[r2SCAN] LiSr2NH2 (Pnma, #62), (001) slab, terminated by H (out of LiH) over Li (out of LiH) and Sr: surface energy = 0.38 J/m²
[r2SCAN] β-stannous fluoride, (101) slab, terminated by Sn over F: surface energy = 0.12 J/m²